TASK run on Ga-on-Al substitution close to the Al2O3/Al0.25Ga0.75N(0001) heterointerface, interface 2 between Al0.25Ga0.75N (N face, (000-1)) and amorphous Al2O3, 3.1 Å into the Al2O3, 4 O nearest neighbours (remark: one site in one model; shallow levels aren't counted) finished: charge state stable throughout the band gap of Al0.25Ga0.75N = 0.00 e